Simulation summary

Task: estimate the PBEsol result for Ti₂CN in R-3m (-0.8% uniaxial strain along [0001]).
Answer: atomic volume 10 Å³ per atom

Task: estimate the PET-OMAD-S (machine-learned potential) result for Re₂Si in I4/mmm.
Answer: incompressibility 301 GPa